[DFT-r2SCAN] CaLaY in I4mm, No. 107: minimum lanthanum–yttrium bond distance d_min = 3.62 Å, Ca–Ca nearest-neighbor distance = 3.75 Å